Y2Ga4ScAlN8 in No. 38 by PBEsol => photon energy at which the absorption coefficient reaches 10 μm⁻¹ 3.146 eV, optical reflectance for 589 nm light 24.19 %, RI at 589 nm 2.934, k (589 nm) 0.061, RI at 193 nm 2.033, k (193 nm) 1.992
Sr2Ti2Sb2OF2 in No. 139, +1% biaxial strain in the (001) plane by PBEsol => volume 19.3 Å3/atom
Ti3AsO2 in No. 164 by OFR2 => calculated band gap 0.00 eV
Hg2ZnS2Se in No. 107 by OFR2 => volume 20.3 Å3/atom